Computed values

At the r2SCAN+rVV10 level, Mn2CrTe6 (space group C2/m) shows a net magnetic moment of 0.96 μB per atom.
At the WC level, LaMnIn5 (space group P4/mmm) (+0.5% biaxial strain parallel to (100)) shows a net magnetic moment of 0.40 μB per atom.
At the PBE+U level, SrCo2Mn2O8 (space group R-3) shows a net magnetic moment of 0.00 μB per atom.
At the DFT-PBEsol level, Co4PtNi4 (space group I4/mmm) (uniaxial strain ε = +1.2% along [100]) shows a net magnetic moment of 1.05 μB per atom.
At the vdW-DF2 level, TiCo7 (space group Fm-3m) (-0.75% biaxial strain parallel to (001)) shows a net magnetic moment of 0.92 μB per atom.
According to DFT (LDA), MoReS3Se (space group P3m1) has a net magnetic moment of 0.00 μB per atom.
According to TM, CrTi2NbN4 (space group I-4m2) has a net magnetic moment of 0.32 μB per atom.
At the DFT (r2SCAN) level, CoPd2 (space group C2/m) ((010)-layered antiferromagnetic order) shows a net magnetic moment of 0.00 μB per atom.
According to MS-B86bl, triiron aluminide (space group Fm-3m) has a net magnetic moment of 1.66 μB per atom. When it is measured, the saturation moment per atom is 1.3 μB.
According to DFT (LDA), CoPt2Pd (space group P4/mmm) (parallel spins) has a net magnetic moment of 0.67 μB per atom.
According to hybrid DFT (HSE06), Sc2MnNi (space group P4/mmm) has a net magnetic moment of 1.15 μB per atom.
At the hybrid DFT (HSE06) level, Co2PtPd (space group P4/mmm) (uniaxial strain ε = -1% along [001]) shows a net magnetic moment of 1.24 μB per atom.